DFT results

monoclinic zirconia (P2_1/c, #14), substitutional C impurity at the O site next to a substitutional C impurity at the O site, charge +1, spin 1/2, on the O site with 3 Zr at a mean 2.09 Å and the O site with 3 Zr at a mean 2.09 Å, about C1 symmetry, nucleus: Zr with 6 O at 2.04 to 2.29 Å and 1 C at 2.36 Å, 3.27 Å from the atom with the most spin by PBEsol on HSE06 geometries (remark: hardly checked against measurements for such a metal; much of the isotropic part may be the PAW potential's error; the isotropic part is numerically unsure by about 3 MHz; the orbital term is left out, and may be large; the isotropic part lacks core polarization) → ⁹¹Zr Fermi contact term A_iso -20.5 MHz